Calculated properties

r²SCAN+U+rVV10 gives MnCuRb2Br6 [#139] a 4p-projected electron count per Rb site in the occupied bands of 6.0, a centre of gravity of the occupied Rb 4p states with respect to the Fermi energy of -10.19 eV, a 3d-projected electron count per Cu site in the occupied bands of 9.5, a centre of gravity of the occupied Cu 3d states with respect to the Fermi energy of -2.43 eV, a 3d-projected electron count per Mn site in the occupied bands of 5.2 and a centre of gravity of the occupied Mn 3d states with respect to the Fermi energy of -4.11 eV. r²SCAN gives Ba6Zn2N [P21/c] a 5p-projected electron count per Ba site in the occupied bands of 6.0, a centre of gravity of the occupied Ba 5p states with respect to the Fermi energy of -14.33 eV, a 3d-projected electron count per Zn site in the occupied bands of 10, a centre of gravity of the occupied Zn 3d states with respect to the Fermi energy of -7.19 eV, a 2p-projected electron count per N site in the occupied bands of 4.8 and a centre of gravity of the occupied N 2p states with respect to the Fermi energy of -2.18 eV.